Simulation summary

Calculations on triclinic C₁₄H₁₄N₄S₆ (P-1, no. 2) with SOGGA (remark: doubtful: it includes the strain energy of another functional's geometry) yield an E_form of 0.00 eV per atom. With r2SCAN, we obtain for hexagonal Ir₃Ni₃W₂ (P-6m2, no. 187) (remark: doubtful: it includes the strain energy of another functional's geometry) an E_form of -0.19 eV per atom. Calculations on orthorhombic B₄NbTa₂ (Immm, no. 71) with r2SCAN (remark: doubtful: it includes the strain energy of another functional's geometry) yield an E_form of -0.83 eV per atom. With r²SCAN+D3(BJ), we obtain for trigonal PtS₈Ti₃ (P-3m1, no. 164) an E_form of -1.30 eV per atom. Calculations on VPdAu6 (C2/m) with PBEsol yield an E_form of -0.03 eV per atom. With HSE06, we obtain for rosiaite-type lead metaantimonate an E_form of -1.45 eV per atom. Calculations on tetragonal Mo₂NiRh (P4/mmm, no. 123) with RPA@r²SCAN yield an E_form of -0.03 eV per atom. With SCAN+rVV10, we obtain for trigonal Co₂Pt₇ (P-31m, no. 162) (remark: doubtful: it includes the strain energy of another functional's geometry) an E_form of -0.18 eV per atom. Calculations on monoclinic As₃SbSe₆ (P2₁/m, no. 11) with r²SCAN+rVV10 (remark: doubtful: it includes the strain energy of another functional's geometry) yield an E_form of -0.15 eV per atom. Calculations on triclinic Ag₂AlGaSTe₃ (P1, no. 1) with r2SCAN yield an E_form of -0.46 eV per atom. With RPA@r²SCAN, we obtain for trigonal Al₂GeMgO₆ (P-3m1, no. 164) an E_form of -2.72 eV per atom. With PBEsol, we obtain for rhombohedral Al₂As₂Ca (R-3m, no. 166) an E_form of -0.66 eV per atom. Calculations on monoclinic Ag₂CuNiO₄ (P2/m, no. 10) with r2SCAN (remark: doubtful) yield an E_form of -0.68 eV per atom. Calculations on rhombohedral Hf₃Se₈Ta (R-3m, no. 166) with PBEsol (remark: doubtful: it includes the strain energy of another functional's geometry) yield an E_form of -1.17 eV per atom. With PET-MAD-S 1.6 (machine-learned potential), we obtain for Ag8In3Sn (R3m) an E_form of 0.06 eV per atom. With r²SCAN-L, we obtain for Hg2Zn2S3Te (P4mm) (remark: doubtful: it includes the strain energy of another functional's geometry) an E_form of -0.25 eV per atom.